Simulation summary

Task: estimate the r2SCAN on r2SCAN+rVV10 geometries result for the adsorbed product of the step O-SiMe2(NMe2)* → O-SiHMe2* + MeN=CH2 (earlier: SiMe2(NMe2)2 binds at O-H and loses NMe2 as HNMe2) on α-cristobalite SiO2(101) with 4.9 single silanols per nm² (coverage 0.61 per nm²) (remark: the product may have lower forms).
Answer: adsorption-induced vacuum level shift ΔE_vac (relative to the surface without adsorbate) -0.39 eV

Task: estimate the r2SCAN on r2SCAN+rVV10 geometries result for intact adsorbed HfF4 on amorphous Si3N4 with 4.3 NH2 and 4.3 NH per nm² (coverage 0.86 per nm²) (remark: one small patch, and a learned potential made the glass; the surface is metastable, as it has a lower form).
Answer: adsorption-induced vacuum level shift ΔE_vac (relative to the surface without adsorbate) 1.44 eV

Task: estimate the r2SCAN on r2SCAN+rVV10 geometries result for intact adsorbed Hf(NEtMe)4 on bare α-Al2O3(0001) (coverage 0.73 per nm²).
Answer: adsorption-induced vacuum level shift ΔE_vac (relative to the surface without adsorbate) -0.62 eV

Task: estimate the r2SCAN on r2SCAN+rVV10 geometries result for intact adsorbed pyridine on bare amorphous InGaZnO4 (coverage 0.86 per nm²) (remark: one small patch, and a learned potential made the glass).
Answer: adsorption-induced vacuum level shift ΔE_vac (relative to the surface without adsorbate) -1.38 eV

Q: What does r2SCAN on r2SCAN+rVV10 geometries give for reacted AlMe3 (split into C2H6Al (on Si) and CH3 (on Si)) on pristine p(2×2)-reconstructed Si(100) with buckled dimers (at a coverage of 0.85/nm²) (remark: other products may be lower)?
A: The adsorption-induced vacuum level shift ΔE_vac (relative to the surface without adsorbate) is -0.19 eV.

Q: What does r2SCAN on r2SCAN+rVV10 geometries give for the adsorbed product of the step SiMe3(NMe2) → SiMe3* + NMe2* on bare monoclinic HfO2(-111) (coverage 0.76 per nm²) (remark: the product may have lower forms)?
A: The adsorption-induced vacuum level shift ΔE_vac (relative to the surface without adsorbate) is -0.64 eV.